Computed values

Crystal; Space group; Theory; Largest long-lived d-shell local moment in the paramagnetic state [μ_B]; max. d-shell μ_inst [μ_B]; Effective mass enhancement
Nb3Fe; P4/mmm; PBEsol+DMFT; 0.631; 1.942; 1.534